DFT results

With DD-PBE0 on HSE06 geometries, we obtain for C on Si's site next to interstitial N in diamond cubic Si [Fd-3m] (charge 0, spin 1/2, about C1 symmetry, nucleus: Si with 1 N at 1.79 Å and 3 Si at 2.33 to 2.45 Å, 3.05 Å from the atom with the most spin) (remark: the isotropic part lacks core polarization) an isotropic ²⁹Si hyperfine coupling a of -55.1 MHz and an axial ²⁹Si hyperfine coupling b (A∥ = a + 2b) of -1.65 MHz.